Computed values

transition-state theory on rev-vdW-DF2//r2SCAN+rVV10 gives the etch step (*N)2(*NH)Si(OH) + H2O(g) → (*N)2Si(OH)2···*NH2 (H2O adding across the Si-N back bond (to *NH)) on OH/NH-terminated β-Si3N4(0001) (6.0 OH/nm², 6.0 NH/nm²) (1.50 nm² supercell) (remark: r2SCAN+rVV10 missed its lab check on barriers; the surface is metastable, as it has a lower form) a log10 of the elementary-step rate per free surface site in s⁻¹ from the gas at p = 1 Torr and T = 25 °C of -21.6, a log10 of the elementary-step rate per free surface site in s⁻¹ from the gas at p = 1 Torr and T = 250 °C of -11.5, a log10 of the elementary-step rate per free surface site in s⁻¹ from the gas at p = 1 Torr and T = 600 °C of -6.0, a log₁₀ of the surface reaction rate constant k (s⁻¹) from the adsorbed state at 25 °C of -19.7, a log₁₀ of the surface reaction rate constant k (s⁻¹) from the adsorbed state at 250 °C of -5.9 and a log₁₀ of the surface reaction rate constant k (s⁻¹) from the adsorbed state at 600 °C of 1.4.
transition-state theory on rev-vdW-DF2//r2SCAN+rVV10 gives the etch step (*O)3Si(OH) + HCl(g) → (*O)3SiCl + H2O(g) (HCl replacing OH) on amorphous SiO2 with 1.4 free OH per nm² (at the Si that starts bonded to O at 1.62, O at 1.63, O at 1.65 and O at 1.66 Å, whose 1.62 Å bond breaks, 1.45 nm² cell) (remark: r2SCAN+rVV10 missed its lab check on barriers; one patch of a glass that a learned potential made; one site of one small amorphous model; the surface is metastable, as it has a lower form) a log10 of the elementary-step rate per free surface site in s⁻¹ from the gas at p = 1 Torr and T = 25 °C of -10.6, a log10 of the elementary-step rate per free surface site in s⁻¹ from the gas at p = 1 Torr and T = 250 °C of -5.0, a log10 of the elementary-step rate per free surface site in s⁻¹ from the gas at p = 1 Torr and T = 600 °C of -2.0, a log₁₀ of the surface reaction rate constant k (s⁻¹) from the adsorbed state at 25 °C of -6.6, a log₁₀ of the surface reaction rate constant k (s⁻¹) from the adsorbed state at 250 °C of 1.2 and a log₁₀ of the surface reaction rate constant k (s⁻¹) from the adsorbed state at 600 °C of 5.3.
transition-state theory on RPBE//r2SCAN+rVV10 predicts that the reaction SiHCl3(g) → SiHCl2* + Cl* (dissociative adsorption; the two halves go to the two atoms of one dimer) at whichever two nearby dimer atoms give the lowest path (bare Ge and bare Ge) on clean Ge(001)-2×1, strained by −3.0% in its plane (2.41 nm² cell) (remark: r2SCAN+rVV10 missed its lab check on barriers) has a common logarithm of the barrier-crossing frequency per free site, in s⁻¹, from the gas at 1 Torr and 300 °C of -6.5, a common logarithm of the barrier-crossing frequency per free site, in s⁻¹, from the gas at 1 Torr and 400 °C of -5.4 and a common logarithm of the barrier-crossing frequency per free site, in s⁻¹, from the gas at 1 Torr and 500 °C of -4.5.
transition-state theory on r2SCAN+rVV10 predicts that the etch step H(g) → H (on its neighbour Si), with the surface's Si-Si parted (the first reaction of H• near the Si-Si back bond of (*Si)2(*SiCl)SiCl) on Cl-terminated Si(100)-(2×1), one Cl per dimer atom (surface unit cell of 1.18 nm²) (remark: this method missed its lab check on barriers; a lower path may exist; another bond may react more easily; semilocal DFT tends to lower or remove radicals' barriers; the saddle may be that of another motion) has a log10 of the gas-surface reaction rate per open site in s⁻¹ at 1 Torr and 25 °C, gas phase as the initial state of 5.7, a log10 of the gas-surface reaction rate per open site in s⁻¹ at 1 Torr and 250 °C, gas phase as the initial state of 5.5 and a log10 of the gas-surface reaction rate per open site in s⁻¹ at 1 Torr and 600 °C, gas phase as the initial state of 5.5.
transition-state theory on HSE06-D3(BJ)//r2SCAN+rVV10 gives the reaction Si2H6(g) → SiH3* + SiH3* (dissociative adsorption) at two neighbouring rebonded atoms at a step's foot (bare Ge and bare Ge) on otherwise H-covered Si(001)-2×1 with rebonded SB steps (4.73 nm² cell) (remark: r2SCAN+rVV10 missed its lab check on barriers) a common logarithm of the barrier-crossing frequency per free site, in s⁻¹, from the gas at 1 Torr and 400 °C of 3.6, a common logarithm of the barrier-crossing frequency per free site, in s⁻¹, from the gas at 1 Torr and 600 °C of 3.2, a common logarithm of the barrier-crossing frequency per free site, in s⁻¹, from the gas at 1 Torr and 800 °C of 3.1, a common logarithm of the barrier-crossing frequency per free site, in s⁻¹, from the gas at 1 Torr and 1000 °C of 3.0, a log10 k (s⁻¹) for barrier crossing from the adsorbed state, 400 °C of 9.4 and a log10 k (s⁻¹) for barrier crossing from the adsorbed state, 600 °C of 10.0.
transition-state theory on r2SCAN+rVV10 gives the reaction C2H4(g) → C2H4* (addition to dangling bonds; one C atom bonds to each site) at an atom of a step's edge and the lower terrace's nearest (bare C and bare Si) on otherwise H-covered 4H-SiC(0001) with bilayer steps (2.62 nm² cell) (remark: this method missed its lab check on barriers) a common logarithm of the barrier-crossing frequency per free site, in s⁻¹, from the gas at 1 Torr and 1100 °C of 3.3, a common logarithm of the barrier-crossing frequency per free site, in s⁻¹, from the gas at 1 Torr and 1350 °C of 3.4 and a common logarithm of the barrier-crossing frequency per free site, in s⁻¹, from the gas at 1 Torr and 1600 °C of 3.4.